Calculated properties

hexagonal ordered LuIn0.5Ga0.5Se3 (P-6m2), under an applied pressure of 6 GPa by DFT (PBEsol) → a-axis length 4.234 Å, c-axis lattice parameter 15.66 Å, ρ_calc 6.885 g cm⁻³, mean nearest-neighbour distance 2.569 Å, minimum first-shell distance around In 2.444 Å, longest center-to-vertex distance in the In coordination polyhedron 2.697 Å
orthorhombic CCr3N4Ta2 (Amm2) by DFT (PBEsol) → DOS within ~0.2 eV of E_F 0.451 states/eV per atom, spin polarisation in the vicinity of the Fermi level 0.48 %, largest on-site spin moment 0.221 Bohr magnetons
tetragonal Ce3HfO8 (P4/mmm), under an applied pressure of 1.5 GPa by DFT (PBE) → ΔV/V -0.768 %
tetragonal HLaS (P4/nmm) by PBE+D3 → compression modulus 76 GPa
chalcopyrite MgP2Si (I-42d), +1.6% strain along [001], no Poisson relaxation by HSE06@PBE → calculated minimum vertical band gap 2.034 eV [lab value: unstrained MgP2Si (chalcopyrite, I-42d): band gap = 2.03 eV]
orthorhombic Ag12SbSn3 (Pmm2), under uniaxial strain of +1.6% in the [001] direction by DFT (r2SCAN) → volume 19.1 Å^3/atom
monoclinic ordered Sc0.5In0.25Al0.25N (P2/m), biaxially strained by -1% in the (001) plane by DFT (PBE) → calculated minimum vertical band gap 1.455 eV
cristobalite-type BAsO4 (I-4), -1.5% biaxial strain in the (110) plane by DFT (PBEsol) → lowest zone-centre optic mode frequency (negative when imaginary) 204.2 cm-1, average ε_∞ 3.126, directionally averaged long-wavelength refractive index 1.768 [lab value: unstrained BAsO4 (tetragonal, I-4): refractive index = 1.68 (at 589 nm)]
CdPt3Se4, 2D sheet, constrained to the Pt3GeSe4 lattice by DFT (PBE) (remark: doubtful) → ionization energy 5.30 eV
rutile NbO2 (P42/mnm) by MACE-MPA-0 (machine-learned potential) → formation energy per atom -2.59 eV per atom [lab value: formation enthalpy = -797 kJ/mol (rutile type)]
Nb2TaGeO8 (Pmm2) by SevenNet-l3i5 (machine-learned potential) (remark: doubtful: it relaxed to a cell whose proportions differ from the given one's by over 8%) → formation energy per atom -2.19 eV per atom
monoclinic FeSSeZn (Cm), constrained to the MnZnSSe lattice by DFT (PBE) → largest on-site spin moment 3.107 Bohr magnetons
trigonal C3Ge3HfPb5 (P3m1) by r2SCAN+rVV10 → DOS within ~0.4 eV of E_F 0.448 states/eV per atom
trigonal ordered Hg0.375Zn0.625Te (P3m1) by Stillinger-Weber (force field) → elastic tensor component C44 14.66 GPa
β-Cl2Mg, biaxially strained by +0.5% in the (0001) plane by r2SCAN+D3(BJ) → electron effective mass m* 0.38 m_0
InGaN2 (F-43m) by PET-MAD-S 1.6 (machine-learned potential) → volume 13.5 Å^3/atom